stannite Cu2MnSnSe4 in I-42m, Pb substituting for Sn, 1 in 4 by DFT-PBEsol -> density of states within about 0.4 eV of the Fermi level 0.298 states/eV per atom, spin polarisation near the Fermi level 28.42 %, net spin moment of the cell 17.68 μB, largest spin moment on one atom 3.938 μB
Ba4InO(001) in I4_1/a, 9.0 Å thick film by r²SCAN+rVV10 -> work function 2.11 eV
InAu2SnBi(010) in C2/m, 4.4 Å thick film by DFT-HSE06 (remark: doubtful: it includes the strain energy of another functional's geometry) -> surface energy 0.42 J/m2
CuAl11 in C2/m by DFT-r2SCAN -> volume 15.5 Å³/atom